Computed values

LaNb2Ge2 (I4/mmm)
functional: r2SCAN
bulk modulus B: 118 GPa

hexagonal copper germanide Cu5Ge3 (P6_3/mcm)
functional: r2SCAN+rVV10, with independent particles
optical constant k of the film at 193 nm: 2.14
refractive index n of the film at 193 nm: 1.15
film thickness required to reach an optical density of 3 at 193 nm: 52 nm

phenakite-type beryllium phosphorus nitride
functional: a calculation of effective masses (r2SCAN on HSE06's structure, without spin-orbit coupling)
electron DOS mass: 1.12 m₀
hole density-of-states effective mass: 1.78 m₀
mean hole effective mass mh*: 1.11 m₀
minimum energy separation to the next conduction band for states near the CBM: 0.28 eV
minimum directional electron effective mass: 0.47 m₀
electron effective mass in the heaviest direction: 2.02 m₀

D03 TaW3
functional: r2SCAN, from the Fermi surface
average unscreened plasma frequency: 6.94 eV

monoclinic potassium manganese oxide KMn3O6 (Cm)
functional: r2SCAN+U
crystal density: 3.53 g cm⁻³
ΔE vs. competing phases: 13 meV per atom

monoclinic Ge2TeS2 (Cc), temperature: 600, bands: hse06, carriers: holes, doping: 19
functional: phonons at Γ and the response to a field (r2SCAN+rVV10)
static permittivity entered in the AMSET transport calculation: 9.4
effective polar phonon energy: 26 meV

orthorhombic rubidium sodium niobium sulfide Rb2NaNbS4 (Fddd)
functional: r2SCAN+rVV10 with independent particles and HSE06's gap, at long wavelengths
long-wavelength birefringence in the independent-particle approximation: 0.027
zero-frequency IPA refractive index n(0): 2.00

distorted infinite-layer CaFeO2
functional: r2SCAN+U
highest magnetic moment on any atom: 3.35 μB
net magnetization: 0.00 T
min(E_non-FM) − EFM: -92 meV per magnetic atom